Calculated properties

Compound  Case  Functional  Remark  Result
2H-MoS$_2$ (P63/mmc) with a substitutional As_S density of 5.8×10²⁰ cm⁻³ (1.56% of the S sublattice)  ordered uncharged dopants in a bulk layered crystal, r2SCAN+rVV10-optimized lattice of the undoped material, spin-orbit effects ignored  HSE06 on r²SCAN+rVV10 geometries  not checked against measurements  number of free holes per dopant 1; calculated band gap of the undoped host 1.489 eV
CdTe (F-43m) with Li on 1.56% of the Cd sites (2.3×10²⁰ cm⁻³)  periodic array of neutral dopants, at the undoped r2SCAN+rVV10 lattice, no spin-orbit coupling  TASK on r²SCAN geometries  not checked against measurements  number of free holes per dopant 1
GaAlAs2 (P-4m2) with Zn on 3.12% of the Ga sites (3.4×10²⁰ cm⁻³)  ordered alloy, periodic array of neutral dopants, at the undoped r2SCAN lattice, no spin-orbit coupling  LAK on r²SCAN geometries  not checked against measurements  number of free holes per dopant 1
Be-doped GaAlAs$_2$ (P-4m2, 1.4×10²¹ cm⁻³, 12.5% of Ga sites substituted)  non-SOC calculation, ordered alloy host at its undoped r2SCAN lattice constants, periodic neutral impurity array  TASK on r²SCAN geometries  not checked against measurements  number of free holes per dopant 1
Si-site-doped SiGe (F-43m) with 7.3×10²⁰ V atoms per cm³ (3.12% of that sublattice)  non-SOC calculation, ordered alloy host at its undoped r2SCAN lattice constants, periodic neutral impurity array  HSE06 on r²SCAN geometries  not checked against measurements  number of free holes per dopant 1; calculated band gap of the undoped host 1.091 eV
ZnTe (F-43m) with Li on 6.25% of the Zn sites (1.1×10²¹ cm⁻³)  periodic array of neutral dopants, at the undoped r2SCAN+rVV10 lattice, no spin-orbit coupling  LAK on r²SCAN geometries  not checked against measurements  number of free holes per dopant 1
heavily Zn-doped Si$_3$Ge (P-4m2) with 6.25% substitution on the Ge sublattice (7.5×10²⁰ cm⁻³)  non-SOC calculation, ordered alloy host at its undoped r2SCAN lattice constants, periodic neutral impurity array  HSE06 on r²SCAN geometries  not checked against measurements  number of free holes per dopant 2; calculated band gap of the undoped host 0.907 eV
heavily Cd-doped InAlP$_2$ (P-4m2) with 6.25% substitution on the In sublattice (6.8×10²⁰ cm⁻³)  non-SOC calculation, ordered alloy host at its undoped r2SCAN lattice constants, periodic neutral impurity array  LAK on r²SCAN geometries  not checked against measurements  number of free holes per dopant 1
heavily germanium-doped BAs (F-43m, 1.1×10²¹ dopant atoms/cm³ on 3.12% of the arsenic sites)  periodic dopants in charge state q = 0, undoped lattice parameters from r2SCAN, w/o SOC  HSE06 on r²SCAN geometries  not checked against measurements  number of free holes per dopant 1; calculated band gap of the undoped host 1.825 eV
heavily Si-doped GaAlAs$_2$ (P-4m2) with 3.12% substitution on the As sublattice (6.8×10²⁰ cm⁻³)  non-SOC calculation, ordered alloy host at its undoped r2SCAN lattice constants, periodic neutral impurity array  r2SCAN meta-GGA  not checked against measurements  number of free holes per dopant 1
Sb-site-doped InSb (F-43m) with 4.5×10²⁰ Si atoms per cm³ (3.12% of that sublattice)  regular array of uncharged dopant atoms, r2SCAN+rVV10-optimized cell of the undoped host, spin-orbit effects omitted  HSE06 on r²SCAN geometries  not checked against measurements  number of free holes per dopant 1; calculated band gap of the undoped host 0.317 eV
InAlP2 (P-4m2) with Be on 6.25% of the In sites (6.8×10²⁰ cm⁻³)  ordered alloy, periodic array of neutral dopants, at the undoped r2SCAN lattice, no spin-orbit coupling  LAK on r²SCAN geometries  not checked against measurements  number of free holes per dopant 1
Zn-site-doped ZnSe (F-43m) with 3.4×10²⁰ Na atoms per cm³ (1.56% of that sublattice)  periodic dopants in charge state q = 0, undoped lattice parameters from r2SCAN, w/o SOC  LAK on r²SCAN geometries  not checked against measurements  number of free holes per dopant 1
heavily zinc-doped AlP (F-43m, 1.5×10²¹ dopant atoms/cm³ on 6.25% of the aluminum sites)  periodic dopants in charge state q = 0, undoped lattice parameters from r2SCAN, w/o SOC  r2SCAN meta-GGA  not checked against measurements  number of free holes per dopant 1
Cd-doped GaAlAs$_2$ (P-4m2, 1.4×10²¹ cm⁻³, 12.5% of Ga sites substituted)  non-SOC calculation, ordered alloy host at its undoped r2SCAN lattice constants, periodic neutral impurity array  r2SCAN meta-GGA  not checked against measurements  number of free holes per dopant 1
heavily sodium-doped ZnTe (F-43m, 1.1×10²¹ dopant atoms/cm³ on 6.25% of the zinc sites)  regular array of uncharged dopant atoms, r2SCAN+rVV10-optimized cell of the undoped host, spin-orbit effects omitted  LAK on r²SCAN geometries  not checked against measurements  number of free holes per dopant 1